Within PBEsol, an ordered substitutional alloy with Si occupying 1/8 of the Ga sites in GaN (gallium nitride) (P63mc) (WZ structure, P3m1 Ga7SiN8 cell, charge state q = 0, tension ∥ [0001], other σij = 0) (remark: not checked against measurements; earlier instabilities weren't tested) is found to have an ideal tensile strength σ_ideal at the first Cauchy stress maximum of 24.1 GPa, a nominal tensile strain at the stress maximum of 12.5 % and a relative change in theoretical tensile strength σth vs. the pure host of -28.2 %.
Within r2SCAN, S_O–Cu_i in quartz (silica) (P3221) (charge-state-specific ground-state geometry) (remark: not checked against measurements) is found to have a relaxation volume at charge +1, Fermi level at the top of the valence band of 29.8 Å3, a relaxation volume of the defect with charge +1, electron chemical potential at the CBM of 44.7 Å3, a ∂E^f/∂ε_biax, (001) plane, tensile ε > 0, q = +1, EF = VBM of -126 meV/%, a strain derivative of the defect formation energy for uniaxial stress along [100] (tensile strain positive), charge state +1, EF at the VBM, minimum over defect orientations of -59 meV/% and a max. dE_f/dε over orientations (uniaxial stress ∥ [100], tensile ε > 0, q = +1, EF = E_VBM) of -41 meV/%.
a substitutional Sb impurity at a lattice site 5.2 Å beneath the (111) surface of Mo was studied in r2SCAN+rVV10 on rescaled rev-vdW-DF2 geometries (remark: the same calculation in rev-vdW-DF2 missed its lab check on pure metals), where its formation energy of substitutional Sb at the Mo site relative to SbH3(g) − 3/2 H2(g) and Mo(s) equals -0.32 eV.
cubic rocksalt (B1) AlN with 16.7% iron substitution on the cation sublattice (zero external stress, random alloy modelled by one Al40Fe8N48 SQS) was studied in r2SCAN+rVV10 (remark: an electronic state is unsure), where its volume per cation site equals 16.90 Å3 and its total magnetic moment of the cell (spin only, ferromagnetic initialization) equals 32 μ_B.
The Zr_Ru defect in RuAl (ruthenium aluminide) (Pm-3m) (rich limits from the elemental reference phases or the onset of spontaneous vacancy formation, neglecting secondary compound phases) was studied in RPBE on r2SCAN geometries (remark: not checked against measurements), where its Zr impurity formation energy in the Ru-rich limit, referenced to bulk Zr equals 0.41 eV and its Zr impurity formation energy in the Al-rich limit, referenced to bulk Zr equals -0.86 eV.
The etch step Cl2(g) → Cl (on a further Ge) + Cl (on a further Ge), with the surface's Ge-Ge and Ge-Ge parted, and Ge-H formed (the first reaction of Cl2 near the Ge-Ge back bond of (*Ge)2GeCl2; once the site has reacted with 1 HCl) on H-terminated Ge(111) (one H per surface Ge atom) (cell area 1.25 nm²) was studied in HSE06-D3(BJ)//r2SCAN+rVV10 (remark: its k-points omit Γ, so the gap may be too wide), where its calculated band gap of the thin slab before the reaction step, including surface states equals 1.87 eV, its HOMO level of the slab before the etch step (E_vac = 0) equals -5.40 eV, its pre-reaction lowest unoccupied energy level of the slab with respect to vacuum equals -3.53 eV and its calculated thin-slab band gap including surface states with the products adsorbed equals 1.18 eV.
one adsorbed O atom on an Nb(100) substrate was studied in transition-state theory on PBEsol with r2SCAN+rVV10's prefactor (remark: the same calculation in r2SCAN+rVV10 missed its lab check on barriers), where its k_hop per path along the easiest direction (T = 25 °C) equals 150 s⁻¹, its k_hop per path along the easiest direction (T = 100 °C) equals 20000 s⁻¹, its k_hop per path along the easiest direction (T = 250 °C) equals 5.3e+06 s⁻¹ and its k_hop per path along the easiest direction (T = 400 °C) equals 1.2e+08 s⁻¹.
Within ωB97X-D3(BJ), Pt(CH2CHCH2)2 + N2O → PtO(CH2CHCH2)2 + N2 (O transfer, gas phase) is found to have a Hirshfeld charge of Pt in the first reactant of 0.27 e, a second reactant's reacting N–O bond length of 1.18 Å, a N-O Mayer BO (reacting bond, reactant 2) of 1.74 and a q(N) (Hirshfeld, reacting atom of reactant 2) of 0.22 e.
the wet-etch step in which H3PO4 in water breaks the Nb-O bond of the Nb2O5 cluster model NbO(OH)2-ONbO(OH)2 (3 additional explicit water molecules, 1 M etchant, pathway in which the metal first binds the incoming group) was studied in ωB97M-V/C-PCM//B3LYP-D4 (remark: this method missed its lab check; the change with temperature is unreliable; the metal has fewer neighbors than in many solids, so may react far more easily than its film; the metal may hold too few waters; ωB97M-V's barriers on metals are below measured ones; forms with a further bridge, which can be much lower, were left out), where its log10 of the Eyring rate constant per bond (s⁻¹) at 80 °C and 1 M etchant equals 8.0 and its log10 of the Eyring rate constant per bond (s⁻¹) at 160 °C and 1 M etchant equals 8.8.
Ru diffusion along the coincidence interface of Mo(001) with TiN(001) (coincidence-site match of 8:9 surface cells, θ = 45°, TiN strain -0.7%, -0.7%) was studied in r2SCAN (remark: this method missed its lab check; an idealized interface), where its migration energy of the Ru–vacancy pair on Mo sites along [010] equals 2.78 eV, its migration energy of the Ru–vacancy pair on Mo sites along [-100] equals 2.78 eV, its migration activation energy Em of interstitial(cy) Ru parallel to [010] equals 1.78 eV and its migration activation energy Em of interstitial(cy) Ru parallel to [-100] equals 1.78 eV.
The band of the less bonded S-H stretch of hydrogen-bonded SH2 bonded to Zn (2 modes per cell) at the reacting site before the step S-H* + MoO2Cl2 → S-MoO2Cl* + HCl on (110) face of zinc-blende ZnS covered with one H2S per outermost zinc atom, with one in three molecules dissociated into SH and H (1.2 nm² surface cell) was studied in PBEsol (remark: not checked against measurements; rough, from few k-points), where its IR band intensity per simulation cell (sum over both field directions parallel to the surface) equals 2500 km/mol.
Within rev-vdW-DF2, F at the transition state for diffusion into the stepped Ir(211) surface (F coverage 1.4 × 10¹⁴ cm⁻², lowest-energy adsorption site ↔ lowest-energy subsurface site no deeper than 2.15 Å) (remark: the highest saddle may be that of a move along the surface; the saddle leads to a state with a displaced host atom) is found to have a nearest F–Ir separation of 2.06 Å and a Bader effective charge of F of -0.57 e.